First-principles data

Crystal	Case	Method	Remark	Nearest Co neighbour distance from the Mo solute [Å]	Nearest Si neighbour distance from the Mo solute [Å]	Bader charge of the Mo solute [e]	Voronoi volume of the Mo solute [Å3]
Mo substituting for Si at the coincidence interface of Si-terminated CoSi2(111) with β-Si3N4(0001)	most stable site, one solute atom per 0.49 nm², matched at 4:1 surface cells, rotated by 0°, Si3N4 strained by -1.2% and -1.2%	DFT-r2SCAN	an idealized interface, with no sites tried inside the Si3N4	2.31	2.69	0.79	14.0